The reaction SiH3Cl(g) → SiH3* + Cl* (dissociative adsorption) at the two atoms of one dimer (bare Ge and bare Ge) on otherwise H-terminated Si(001)-(2×1) (2.36 nm² slab cell) was studied in r2SCAN+rVV10, where its R(Si-Ge) in the transition-state geometry, new bond equals 2.83 Å, its R(Cl-Ge) in the transition-state geometry, new bond equals 2.43 Å, its TS bond length of the Si–Cl bond that is cleaved equals 2.29 Å and its lower bound on the imaginary frequency of the transition state equals 156 cm^-1.